Simulation summary

Within rVV10, a two-dimensional crystal of CaMnCl4 [No. 10] (layer count 1) is found to have a highest spin moment of any atom of 4.497 Bohr magnetons.
H4MnPO5F [No. 2] was studied in vdW-DF, where its highest spin moment of any atom equals 4.569 Bohr magnetons.
Within M06-SX, Cu4Ni2SiGeO10 [Cm] is found to have a highest spin moment of any atom of 1.766 Bohr magnetons.
A (11-20)-oriented surface of Fe3Co2Ni [No. 156] (3.7 Å thick film) was studied in HISS (remark: not the ground state), where its highest spin moment of any atom equals 3.290 Bohr magnetons.
A (001)-oriented surface of Cs2PuO2Cl4 [No. 12] (5.9 Å thick film) was studied in HSE06, where its highest spin moment of any atom equals 1.677 Bohr magnetons.
Within rVV10, ReCl2Br2 [No. 71] is found to have a highest spin moment of any atom of 0.850 Bohr magnetons.
MnSbS2Cl [Pnma] was studied in PBEsol (remark: not the ground state), where its highest spin moment of any atom equals 4.309 Bohr magnetons.
Within SCAN+rVV10, MnPtSe4 [No. 10] is found to have a highest spin moment of any atom of 3.440 Bohr magnetons.